First-principles data

With HISS, we obtain for a germanium monovacancy near the interface of GeO₂ with the (001) face of germanium (0.9 Å into the Ge from interface 1, at a site bonded to 2 Ge + 2 O) (remark: one site in one model; one charge is only metastable; the defect moves or rebonds away from this site; includes a wider rearrangement of the stack; not converged with the cell's size; the same calculation in HSE06 missed its lab check) a Fermi energy relative to the Ge VBM at which charge states 0 and -2 are equally stable of 1.03 eV, a Fermi energy relative to the Ge VBM at which charge states -2 and -4 are equally stable of 1.19 eV and a Fermi energy relative to the Ge VBM at which charge states -3 and -4 are equally stable of 1.18 eV.
With r2SCAN+rVV10, we obtain for the etch step (*Ge)2GeBr2 + Br(g) → (*Ge)GeBr3 + *Ge• (Br• breaking the Ge-Ge back bond; once the site has reacted with 1 Br2) on Ge(100)-(2×1) surface with every surface dimer terminated by one Br per atom (1.28 nm² supercell) (remark: not checked against measurements; includes the strain of a crowded layer; one ligand starts as a bridge to another atom; other bonds change too; without the halogen atom's spin-orbit coupling) a reaction energy relative to the separated reactants of -0.69 eV and a ΔE_rxn (separated reactants → product, most favourable site found) of -1.48 eV.
With optB88-vdW//rev-vdW-DF2, we obtain for the reaction Ru(acac)2(CO)2* → Ru(acac)2(CO)* + CO* on Al-terminated RuAl(100) precovered with 11.2 H per nm² (1.61 nm² cell, acac: acetylacetonate) (remark: the same calculation in rev-vdW-DF2 missed its lab check on clean surfaces' barriers; it binds differently on the clean surface) a transition-state energy relative to that on the clean surface, both referenced to the gas phase of -2.00 eV.
With PBEsol ΔSCF on r2SCAN+rVV10 geometries, we obtain for a surface Hf atom (bonded to 6 O, and to N of the adsorbate; 0.9 Å below the adsorbate-free surface's top heavy atom; one of 2 alike) beside intact adsorbed Sn(NMe2)4 on clean monoclinic HfO₂(1̄11) slab (adsorbate coverage of 0.76 per nm²) (remark: its lab check passed, but had no case like this; less sure for a transition metal in a compound) a Hf 4f7/2 core-level shift with respect to the substrate line of -0.23 eV.
With PBE0-D3(BJ)//ωB97X-D3(BJ), we obtain for the gas-phase protolysis Rh(C2H4)2(acac) + HI → Rh(C2H4)2I + Hacac (Hacac: acetylacetone (enol), acac: acetylacetonate) (remark: the same calculation in ωB97M-V missed its lab check on transition metals' reaction enthalpies) a ΔrH(298 K) of 18.4 kJ/mol.
Calculations on the second transition state in Si-O bond breaking of SiF₃-OSi(OH)₃ (a SiO₂ cluster) by H₃O⁺-driven acid hydrolysis in water (1 further explicit water, etchant at 1 mol/L, associative path; at this point: 2 H transfers) with ωB97M-V/SMD//B3LYP-D4 yield a WBI of the Si–O bond to the leaving group of 0.52, an intrinsic atomic orbital (IAO) charge on the Si center of 2.08 e and a leaving-oxygen IAO charge of -0.92 e.
With harmonic transition-state theory on rev-vdW-DF2, we obtain for the reaction Al(CH3)2F* → Al(CH3)F* + CH3* on Al/Co-terminated CoAl(110) (remark: this method missed its lab check on barriers) a log10 of the rate constant of the forward reaction in s⁻¹ at 200 °C of 9.8, a log10 of the rate constant of the forward reaction in s⁻¹ at 300 °C of 10.2, a log10 of the rate constant of the forward reaction in s⁻¹ at 400 °C of 10.5, a 300 °C reverse rate constant per site at unit coverages, log10(k/s⁻¹) of 3.1 and a log10 of the reaction probability per incident gas molecule at 300 °C of 0.0.
With r2SCAN on HSE06 geometries, we obtain for Ti on Ga's site next to interstitial O in β-Ga2O3 [C2/m] (charge 0, spin 1/2, on the Ga site with 6 O at a mean 2.00 Å, about C1 symmetry, nucleus: Ga with 5 O at 1.85 to 2.01 Å, 2.01 Å from the atom with the most spin) (remark: this charge is never the stable one; the isotropic part lacks core polarization; in a test radical the isotropic part was over 25% off the all-electron value) a ⁶⁹Ga isotropic hyperfine coupling of -88.6 MHz and a ⁶⁹Ga anisotropic hyperfine parameter b (A∥ = a + 2b) of -2.38 MHz.